Simulation summary

NaCa2GdFe4Ti8O24 in Pmm2
functional: r2SCAN+U
average volume per atom: 10.7 Å^3/atom

Mn2OsGa in No. 216
functional: OFR2
average volume per atom: 12.8 Å^3/atom